Computed values

compound & space group & system & method & remark & result \\
\hline
c-BN & - & point defect F_{N}, neutral, defect concentration 1 × 10²⁰ cm⁻³ & HSE06 (partly with r2SCAN force constants) + T-matrix and Boltzmann transport & the same calculation in r2SCAN missed its lab check; from a small supercell, whose images affect the defect strongly; rough, as a distortion around the defect is nearly unstable & mean phonon-defect scattering rate from the mass change alone (3 THz) 0.0034 ns⁻¹; mean phonon-defect scattering rate from the mass change alone (4 THz) 0.011 ns⁻¹; mean phonon-defect scattering rate from the mass change alone (6 THz) 0.062 ns⁻¹; mean phonon-defect scattering rate from the mass change alone (8 THz) 0.22 ns⁻¹; mean phonon-defect scattering rate from the mass change alone (12 THz) 1.7 ns⁻¹; mean phonon-defect scattering rate from the mass change alone (16 THz) 8.7 ns⁻¹ \\
4H-SiC & P6₃mc & point defect Cl_{C}, 4H structure, h site of the C sublattice, defect charge +3, 1 × 10^20 defects per cm³, scattering by free carriers omitted & PBEsol (partly with r2SCAN force constants) + T-matrix and Boltzmann transport & the same calculation in r2SCAN missed its lab check on dopants that give free carriers; from a small supercell, whose images affect the defect strongly & mean phonon-defect scattering rate from the mass change alone (2 THz) 0.060 ns⁻¹; mean phonon-defect scattering rate from the mass change alone (3 THz) 0.33 ns⁻¹; mean phonon-defect scattering rate from the mass change alone (4 THz) 1.2 ns⁻¹; mean phonon-defect scattering rate from the mass change alone (6 THz) 11 ns⁻¹; mean phonon-defect scattering rate from the mass change alone (8 THz) 48 ns⁻¹; mean phonon-defect scattering rate from the mass change alone (12 THz) 21 ns⁻¹ \\
InAs & - & point defect Se_{As}, N_defect = 1e20 cm^-3, charge state +1, free-carrier scattering omitted & PBEsol (partly with r2SCAN force constants) + T-matrix and Boltzmann transport & the same calculation in r2SCAN missed its lab check on dopants that give free carriers; the host's gap nearly or wholly closes in this functional & mean phonon-defect scattering rate from the mass change alone (0.5 THz) 9.6e-05 ns⁻¹; mean phonon-defect scattering rate from the mass change alone (1 THz) 0.0030 ns⁻¹; mean phonon-defect scattering rate from the mass change alone (1.5 THz) 0.043 ns⁻¹; mean phonon-defect scattering rate from the mass change alone (2 THz) 0.026 ns⁻¹ \\
diamond-cubic Ge & Fd-3m & O on Ge's site, neutral, O relaxed off the site, 1e20 defects/cm³ & HSE06 (partly with r2SCAN force constants) + T-matrix and Boltzmann transport & the same calculation in r2SCAN missed its lab check; from a small supercell, whose images affect the defect strongly; rough, as an atom is too loosely held to be harmonic; rough, as it relaxed to another structure than r2SCAN's; that move may be an artifact of one k-point; rough, as its distortion may be an artifact of one k-point & mean phonon-defect scattering rate from the mass change alone (0.5 THz) 0.0062 ns⁻¹; mean phonon-defect scattering rate from the mass change alone (1 THz) 0.10 ns⁻¹; mean phonon-defect scattering rate from the mass change alone (1.5 THz) 0.57 ns⁻¹; mean phonon-defect scattering rate from the mass change alone (2 THz) 3.3 ns⁻¹; mean phonon-defect scattering rate from the mass change alone (3 THz) 23 ns⁻¹; mean phonon-defect scattering rate from the mass change alone (4 THz) 40 ns⁻¹ \\
bixbyite In2O3 & Ia-3 & Er on In's site, C2-symmetric In site, neutral, 1e20 defects/cm³ & HSE06 (partly with r2SCAN force constants) + T-matrix and Boltzmann transport & the same calculation in r2SCAN missed its lab check & mean phonon-defect scattering rate from the mass change alone (0.5 THz) 0.0031 ns⁻¹; mean phonon-defect scattering rate from the mass change alone (1 THz) 0.053 ns⁻¹; mean phonon-defect scattering rate from the mass change alone (1.5 THz) 0.32 ns⁻¹; mean phonon-defect scattering rate from the mass change alone (2 THz) 1.4 ns⁻¹; mean phonon-defect scattering rate from the mass change alone (3 THz) 12 ns⁻¹; mean phonon-defect scattering rate from the mass change alone (4 THz) 17 ns⁻¹ \\
zinc-blende GaP & F-43m & Sn on P's site, charge -1, no free-carrier scattering, 1e20 defects/cm³ & PBEsol (partly with r2SCAN force constants) + T-matrix and Boltzmann transport & the same calculation in r2SCAN missed its lab check on dopants that give free carriers & mean phonon-defect scattering rate from the mass change alone (0.5 THz) 0.018 ns⁻¹; mean phonon-defect scattering rate from the mass change alone (1 THz) 0.38 ns⁻¹; mean phonon-defect scattering rate from the mass change alone (1.5 THz) 3.3 ns⁻¹; mean phonon-defect scattering rate from the mass change alone (2 THz) 31 ns⁻¹; mean phonon-defect scattering rate from the mass change alone (3 THz) 21 ns⁻¹ \\
AlSb & - & point defect Si_{Sb}, N_defect = 1e20 cm^-3, charge state -1, free-carrier scattering omitted & r2SCAN + T-matrix and Boltzmann transport & this method missed its lab check on dopants that give free carriers & mean phonon-defect scattering rate from the mass change alone (0.5 THz) 0.038 ns⁻¹; mean phonon-defect scattering rate from the mass change alone (1 THz) 0.62 ns⁻¹; mean phonon-defect scattering rate from the mass change alone (1.5 THz) 3.9 ns⁻¹; mean phonon-defect scattering rate from the mass change alone (2 THz) 15 ns⁻¹; mean phonon-defect scattering rate from the mass change alone (3 THz) 76 ns⁻¹ \\
diamond cubic Si & Fd-3m & Te on Si's site, charge +2, no free-carrier scattering, 1e20 defects/cm³ & r2SCAN + T-matrix and Boltzmann transport & this method missed its lab check on dopants that give free carriers & mean phonon-defect scattering rate from the mass change alone (1 THz) 0.40 ns⁻¹; mean phonon-defect scattering rate from the mass change alone (1.5 THz) 2.8 ns⁻¹; mean phonon-defect scattering rate from the mass change alone (2 THz) 17 ns⁻¹; mean phonon-defect scattering rate from the mass change alone (3 THz) 330 ns⁻¹; mean phonon-defect scattering rate from the mass change alone (4 THz) 88 ns⁻¹; mean phonon-defect scattering rate from the mass change alone (6 THz) 63 ns⁻¹ \\
C & Fd3̄m & point defect Al_{C}, defect conc. 1E20/cm3, q = +1, 2 unpaired e⁻, excl. free-carrier scattering & PBEsol (partly with r2SCAN force constants) + T-matrix and Boltzmann transport & the same calculation in r2SCAN missed its lab check on dopants that give free carriers; leaves out scattering by the defect's spin or reorientation; rough, as its spin state depends on the k-points & mean phonon-defect scattering rate from the mass change alone (4 THz) 0.075 ns⁻¹; mean phonon-defect scattering rate from the mass change alone (6 THz) 0.44 ns⁻¹; mean phonon-defect scattering rate from the mass change alone (8 THz) 1.8 ns⁻¹; mean phonon-defect scattering rate from the mass change alone (12 THz) 21 ns⁻¹; mean phonon-defect scattering rate from the mass change alone (16 THz) 90 ns⁻¹; mean phonon-defect scattering rate from the mass change alone (24 THz) 53 ns⁻¹ \\
ZnInGaO₄ & R3m & point defect Li_{In}, ordered structure, -2 charge state, defect concentration 1×10²⁰ cm⁻³, electron-phonon scattering neglected & PBEsol (partly with r2SCAN force constants) + T-matrix and Boltzmann transport & the same calculation in r2SCAN missed its lab check on dopants that give free carriers; the real, disordered material conducts heat much less well; rough, as an atom is too loosely held to be harmonic & mean phonon-defect scattering rate from the mass change alone (0.5 THz) 0.014 ns⁻¹; mean phonon-defect scattering rate from the mass change alone (1 THz) 0.20 ns⁻¹; mean phonon-defect scattering rate from the mass change alone (1.5 THz) 1.0 ns⁻¹; mean phonon-defect scattering rate from the mass change alone (2 THz) 1.9 ns⁻¹; mean phonon-defect scattering rate from the mass change alone (3 THz) 12 ns⁻¹; mean phonon-defect scattering rate from the mass change alone (4 THz) 31 ns⁻¹ \\
AlN & - & point defect P_{Al}, N_defect = 1e20 cm^-3, charge state +2, free-carrier scattering omitted & HSE06 (partly with r2SCAN force constants) + T-matrix and Boltzmann transport & the same calculation in r2SCAN missed its lab check on dopants that give free carriers & mean phonon-defect scattering rate from the mass change alone (2 THz) 0.0026 ns⁻¹; mean phonon-defect scattering rate from the mass change alone (3 THz) 0.014 ns⁻¹; mean phonon-defect scattering rate from the mass change alone (4 THz) 0.049 ns⁻¹; mean phonon-defect scattering rate from the mass change alone (6 THz) 0.38 ns⁻¹; mean phonon-defect scattering rate from the mass change alone (8 THz) 2.4 ns⁻¹; mean phonon-defect scattering rate from the mass change alone (12 THz) 2.9 ns⁻¹ \\
wurtzite GaN & P63mc & Er on Ga's site, neutral, 1e20 defects/cm³ & PBEsol (partly with r2SCAN force constants) + T-matrix and Boltzmann transport & the same calculation in r2SCAN missed its lab check; from a small supercell, whose images affect the defect strongly & mean phonon-defect scattering rate from the mass change alone (1 THz) 0.11 ns⁻¹; mean phonon-defect scattering rate from the mass change alone (1.5 THz) 0.66 ns⁻¹; mean phonon-defect scattering rate from the mass change alone (2 THz) 2.9 ns⁻¹; mean phonon-defect scattering rate from the mass change alone (3 THz) 51 ns⁻¹; mean phonon-defect scattering rate from the mass change alone (4 THz) 69 ns⁻¹; mean phonon-defect scattering rate from the mass change alone (6 THz) 29 ns⁻¹ \\
beta-Ga2O3 & C2/m & Pt on Ga's site, octahedral Ga site, charge +1, no free-carrier scattering, 1e20 defects/cm³ & PBEsol (partly with r2SCAN force constants) + T-matrix and Boltzmann transport & the same calculation in r2SCAN missed its lab check on dopants that give free carriers; the longest shear waves are probably too slow & mean phonon-defect scattering rate from the mass change alone (1 THz) 0.37 ns⁻¹ \\
GaAs & - & point defect Cl_{As}, N_defect = 1e20 cm^-3, charge state +2, free-carrier scattering omitted & HSE06 (partly with r2SCAN force constants) + T-matrix and Boltzmann transport & the same calculation in r2SCAN missed its lab check on dopants that give free carriers; rough, as a distortion around the defect is nearly unstable & mean phonon-defect scattering rate from the mass change alone (0.5 THz) 0.0033 ns⁻¹; mean phonon-defect scattering rate from the mass change alone (1 THz) 0.057 ns⁻¹; mean phonon-defect scattering rate from the mass change alone (1.5 THz) 0.35 ns⁻¹; mean phonon-defect scattering rate from the mass change alone (2 THz) 2.0 ns⁻¹; mean phonon-defect scattering rate from the mass change alone (3 THz) 8.7 ns⁻¹; mean phonon-defect scattering rate from the mass change alone (4 THz) 2.6 ns⁻¹ \\
ZnO & - & point defect Mg_{Zn}, neutral, defect concentration 1 × 10²⁰ cm⁻³ & PBEsol (partly with r2SCAN force constants) + T-matrix and Boltzmann transport & the same calculation in r2SCAN missed its lab check; the longest shear waves are probably too slow & mean phonon-defect scattering rate from the mass change alone (0.5 THz) 0.0049 ns⁻¹; mean phonon-defect scattering rate from the mass change alone (1 THz) 0.071 ns⁻¹ \\
InP & - & point defect Nb_{In}, 1×10^20 uncharged defects per cm³, each with 2 unpaired electrons & PBEsol (partly with r2SCAN force constants) + T-matrix and Boltzmann transport & the same calculation in r2SCAN missed its lab check; leaves out scattering by the defect's spin or reorientation; from a small supercell, whose images affect the defect strongly & mean phonon-defect scattering rate from the mass change alone (0.5 THz) 0.0022 ns⁻¹; mean phonon-defect scattering rate from the mass change alone (1 THz) 0.051 ns⁻¹; mean phonon-defect scattering rate from the mass change alone (1.5 THz) 0.64 ns⁻¹; mean phonon-defect scattering rate from the mass change alone (2 THz) 4.5 ns⁻¹; mean phonon-defect scattering rate from the mass change alone (3 THz) 1.2 ns⁻¹ \\
InN & - & point defect Zn_{In}, N_defect = 1e20 cm^-3, charge state -1, free-carrier scattering omitted & HSE06 (partly with r2SCAN force constants) + T-matrix and Boltzmann transport & the same calculation in r2SCAN missed its lab check on dopants that give free carriers & mean phonon-defect scattering rate from the mass change alone (0.5 THz) 0.0033 ns⁻¹; mean phonon-defect scattering rate from the mass change alone (1 THz) 0.052 ns⁻¹; mean phonon-defect scattering rate from the mass change alone (1.5 THz) 0.26 ns⁻¹; mean phonon-defect scattering rate from the mass change alone (2 THz) 0.86 ns⁻¹; mean phonon-defect scattering rate from the mass change alone (3 THz) 9.1 ns⁻¹; mean phonon-defect scattering rate from the mass change alone (4 THz) 23 ns⁻¹ \\
zinc-blende AlP & F4̄3m & point defect B_{P}, N_defect = 1e20 cm^-3, charge state -2, free-carrier scattering omitted & HSE06 (partly with r2SCAN force constants) + T-matrix and Boltzmann transport & the same calculation in r2SCAN missed its lab check on dopants that give free carriers & mean phonon-defect scattering rate from the mass change alone (1 THz) 0.018 ns⁻¹; mean phonon-defect scattering rate from the mass change alone (1.5 THz) 0.095 ns⁻¹; mean phonon-defect scattering rate from the mass change alone (2 THz) 0.32 ns⁻¹; mean phonon-defect scattering rate from the mass change alone (3 THz) 2.0 ns⁻¹; mean phonon-defect scattering rate from the mass change alone (4 THz) 9.3 ns⁻¹; mean phonon-defect scattering rate from the mass change alone (6 THz) 29 ns⁻¹ \\
α-Al₂O₃ & R3̄c & point defect Ni_{Al}, N_defect = 1e20 cm^-3, charge state +1, free-carrier scattering omitted & HSE06 (partly with r2SCAN force constants) + T-matrix and Boltzmann transport & the same calculation in r2SCAN missed its lab check on dopants that give free carriers & mean phonon-defect scattering rate from the mass change alone (2 THz) 0.11 ns⁻¹; mean phonon-defect scattering rate from the mass change alone (3 THz) 0.71 ns⁻¹; mean phonon-defect scattering rate from the mass change alone (4 THz) 3.2 ns⁻¹; mean phonon-defect scattering rate from the mass change alone (6 THz) 57 ns⁻¹; mean phonon-defect scattering rate from the mass change alone (8 THz) 75 ns⁻¹; mean phonon-defect scattering rate from the mass change alone (12 THz) 34 ns⁻¹ \\
MgO & - & point defect Sn_{Mg}, N_defect = 1e20 cm^-3, charge state +2, free-carrier scattering omitted & r2SCAN + T-matrix and Boltzmann transport & this method missed its lab check on dopants that give free carriers & mean phonon-defect scattering rate from the mass change alone (2 THz) 2.2 ns⁻¹; mean phonon-defect scattering rate from the mass change alone (3 THz) 28 ns⁻¹; mean phonon-defect scattering rate from the mass change alone (4 THz) 370 ns⁻¹; mean phonon-defect scattering rate from the mass change alone (6 THz) 70 ns⁻¹; mean phonon-defect scattering rate from the mass change alone (8 THz) 29 ns⁻¹; mean phonon-defect scattering rate from the mass change alone (12 THz) 21 ns⁻¹ \\
cubic BP & - & point defect Al_{B}, neutral, defect concentration 1 × 10²⁰ cm⁻³ & PBEsol (partly with r2SCAN force constants) + T-matrix and Boltzmann transport & the same calculation in r2SCAN missed its lab check & mean phonon-defect scattering rate from the mass change alone (1.5 THz) 0.011 ns⁻¹; mean phonon-defect scattering rate from the mass change alone (2 THz) 0.035 ns⁻¹; mean phonon-defect scattering rate from the mass change alone (3 THz) 0.20 ns⁻¹; mean phonon-defect scattering rate from the mass change alone (4 THz) 0.79 ns⁻¹; mean phonon-defect scattering rate from the mass change alone (6 THz) 10 ns⁻¹; mean phonon-defect scattering rate from the mass change alone (8 THz) 23 ns⁻¹ \\
monoclinic HfO₂ & - & point defect Ta_{Hf}, N_defect = 1e20 cm^-3, charge state +1, free-carrier scattering omitted & HSE06 (partly with r2SCAN force constants) + T-matrix and Boltzmann transport & the same calculation in r2SCAN missed its lab check on dopants that give free carriers; the change in the bonds probably reaches beyond the atoms calculated; the host's anharmonic force constants fit less well than usual & mean phonon-defect scattering rate from the mass change alone (1.5 THz) 0.00025 ns⁻¹; mean phonon-defect scattering rate from the mass change alone (2 THz) 0.00097 ns⁻¹; mean phonon-defect scattering rate from the mass change alone (3 THz) 0.0091 ns⁻¹; mean phonon-defect scattering rate from the mass change alone (4 THz) 0.028 ns⁻¹; mean phonon-defect scattering rate from the mass change alone (6 THz) 0.034 ns⁻¹; mean phonon-defect scattering rate from the mass change alone (8 THz) 0.014 ns⁻¹ \\
zinc-blende BAs & - & point defect S_{As}, N_defect = 1e20 cm^-3, charge state +1, free-carrier scattering omitted & r2SCAN + T-matrix and Boltzmann transport & this method missed its lab check on dopants that give free carriers & mean phonon-defect scattering rate from the mass change alone (1.5 THz) 0.070 ns⁻¹; mean phonon-defect scattering rate from the mass change alone (2 THz) 0.22 ns⁻¹; mean phonon-defect scattering rate from the mass change alone (3 THz) 1.2 ns⁻¹; mean phonon-defect scattering rate from the mass change alone (4 THz) 4.4 ns⁻¹; mean phonon-defect scattering rate from the mass change alone (6 THz) 31 ns⁻¹; mean phonon-defect scattering rate from the mass change alone (8 THz) 49 ns⁻¹ \\